DFT results

Task: estimate the TASK result for VPd7 [No. 139] (-1% [110] uniaxial strain).
Answer: density of states within about 0.2 eV of the Fermi level 0.864 states/eV per atom

Task: estimate the TM result for MgAlIn2 [No. 119] (biaxial ε_∥ = +1.5%, (001) plane).
Answer: density of states within about 0.2 eV of the Fermi level 0.406 states/eV per atom, mean Fermi velocity 12.13 10⁵ m/s and mean in-plane stress, positive in tension 0.836 GPa

Task: estimate the r2SCAN-L result for WZn [No. 11].
Answer: density of states within about 0.2 eV of the Fermi level 0.314 states/eV per atom

Q: What does SCAN give for HfAlC2 [No. 123]?
A: The density of states within about 0.2 eV of the Fermi level is 0.576 states/eV per atom and the mean Fermi velocity is 4.643 10⁵ m/s.

Task: estimate the GGA-PBEsol result for MgLaYAl [No. 216].
Answer: density of states within about 0.2 eV of the Fermi level 0.701 states/eV per atom, mean Fermi velocity 2.733 10⁵ m/s, shear modulus (Hill average) 32.50 GPa, Young's modulus (Hill average) 80.35 GPa, elastic constant C11 71.77 GPa and elastic constant C12 40.24 GPa

Task: estimate the LDA result for HfRh2Zn [P4/mmm].
Answer: density of states within about 0.2 eV of the Fermi level 0.142 states/eV per atom

Task: estimate the GGA-PBEsol result for SrNiZn2 [R3m].
Answer: density of states within about 0.2 eV of the Fermi level 0.547 states/eV per atom, mean Fermi velocity 5.554 10⁵ m/s, shear modulus (Hill average) 24.37 GPa, Young's modulus (Hill average) 64.11 GPa, elastic constant C11 131.2 GPa and elastic constant C12 59.54 GPa

Q: What does vdW-DF-cx give for Ag3Sb [Pmmn] (+2.25% biaxial strain in the (010) plane)?
A: The density of states within about 0.2 eV of the Fermi level is 0.231 states/eV per atom, the energy relative to the unstrained cell is 8.094 meV/atom and the mean in-plane stress, positive in tension is 2.939 GPa.

Q: What does r²SCAN give for PtNi3Si2 [No. 99]?
A: The density of states within about 0.2 eV of the Fermi level is 0.190 states/eV per atom, the Drude plasma energy (mean over directions) is 3.514 eV, the Drude plasma energy (in the basal plane) is 3.718 eV, the Drude plasma energy (along c) is 3.066 eV, the resistivity times mean free path, ρλ (mean over directions) is 25.50 10⁻¹⁶ Ω m² and the resistivity times mean free path, ρλ (in the basal plane) is 22.59 10⁻¹⁶ Ω m².

Task: estimate the HISS result for NiAg2In [No. 139] (constrained to the AuAg2In lattice).
Answer: density of states within about 0.2 eV of the Fermi level 0.282 states/eV per atom, spin polarisation near the Fermi level -5.48 % and largest spin moment on one atom 0.989 μB

Task: estimate the r2SCAN+rVV10+SOC result for Pt5Cu4 [No. 139].
Answer: density of states within about 0.2 eV of the Fermi level 0.850 states/eV per atom

Q: What does GGA-PBEsol give for InNiF6 [No. 148] (+3% strain along [0001], no Poisson relaxation)?
A: The density of states within about 0.2 eV of the Fermi level is 0.444 states/eV per atom, the spin polarisation near the Fermi level is 99.96 % and the largest spin moment on one atom is 0.799 μB.

Q: What does r2SCAN+SOC give for VWN [No. 74]?
A: The density of states within about 0.2 eV of the Fermi level is 0.429 states/eV per atom.

Q: What does optB88-vdW give for Ga2AlNSb2 [No. 156]?
A: The density of states within about 0.2 eV of the Fermi level is 0.233 states/eV per atom.

Task: estimate the r²SCAN result for Pt3TeS5 [No. 8] (+1.5% [010] uniaxial strain).
Answer: density of states within about 0.2 eV of the Fermi level 0.100 states/eV per atom

Q: What does HISS give for ScZrIn [I4mm]?
A: The density of states within about 0.2 eV of the Fermi level is 0.443 states/eV per atom and the mean Fermi velocity is 4.897 10⁵ m/s.

Q: What does r²SCAN give for PdNiGe [No. 129] (+1.5% strain along [110], no Poisson relaxation)?
A: The density of states within about 0.2 eV of the Fermi level is 0.167 states/eV per atom, the energy relative to the unstrained cell is 2.447 meV/atom and the uniaxial stress, positive in tension is 3.747 GPa.

Q: What does HSE give for BaScPdCd [R3m]?
A: The density of states within about 0.2 eV of the Fermi level is 0.828 states/eV per atom, the mean Fermi velocity is 3.474 10⁵ m/s, the shear modulus (Hill average) is 12.81 GPa, the Young's modulus (Hill average) is 34.21 GPa, the elastic constant C11 is 69.83 GPa and the elastic constant C12 is 41.39 GPa.

Q: What does HSE give for Ta2Ru [P4/mmm]?
A: The density of states within about 0.2 eV of the Fermi level is 0.445 states/eV per atom.

Task: estimate the HISS result for BaIr2As2 [I4/mmm].
Answer: density of states within about 0.2 eV of the Fermi level 0.424 states/eV per atom

Q: What does r2SCAN+SOC give for BaCuZnGa [No. 160]?
A: The density of states within about 0.2 eV of the Fermi level is 0.576 states/eV per atom and the mean Fermi velocity is 4.602 10⁵ m/s.

Task: estimate the r2SCAN+D3(BJ)-ATM result for Li3Ga [No. 225] (constrained to the Li3Au lattice).
Answer: density of states within about 0.2 eV of the Fermi level 0.354 states/eV per atom, mean Fermi velocity 8.906 10⁵ m/s, Drude plasma energy (mean over directions) 7.191 eV and resistivity times mean free path, ρλ (mean over directions) 8.826 10⁻¹⁶ Ω m²

Q: What does AM05 give for WNbSi2 [No. 99]?
A: The density of states within about 0.2 eV of the Fermi level is 0.418 states/eV per atom and the mean Fermi velocity is 4.143 10⁵ m/s.

Task: estimate the r2SCAN+rVV10 result for Mg6Zn2N [No. 225].
Answer: density of states within about 0.2 eV of the Fermi level 0.313 states/eV per atom

Task: estimate the optPBE-vdW result for MoZr2N [Immm].
Answer: density of states within about 0.2 eV of the Fermi level 0.740 states/eV per atom and mean Fermi velocity 2.990 10⁵ m/s

Task: estimate the mBEEF result for Mo2IrRh [No. 25].
Answer: density of states within about 0.2 eV of the Fermi level 0.689 states/eV per atom and mean Fermi velocity 5.409 10⁵ m/s

Task: estimate the r2SCAN-L result for TiP-type MoC (constrained to the MoN lattice).
Answer: density of states within about 0.2 eV of the Fermi level 0.338 states/eV per atom

Task: estimate the OFR2 result for BaPtGe3 [No. 107].
Answer: density of states within about 0.2 eV of the Fermi level 0.354 states/eV per atom

Task: estimate the HSE result for NiIn2SnBi [P3m1].
Answer: density of states within about 0.2 eV of the Fermi level 0.426 states/eV per atom

Task: estimate the rVV10 result for Hf4ZnGaC2 [No. 187].
Answer: density of states within about 0.2 eV of the Fermi level 0.506 states/eV per atom

Q: What does v2-sregTM give for Ti3C2 [R3m]?
A: The density of states within about 0.2 eV of the Fermi level is 0.636 states/eV per atom.

Task: estimate the SCAN result for AlB2 [No. 191] (+1.2% [11-20] uniaxial strain).
Answer: density of states within about 0.2 eV of the Fermi level 0.123 states/eV per atom, energy relative to the unstrained cell 1.901 meV/atom and uniaxial stress, positive in tension 6.637 GPa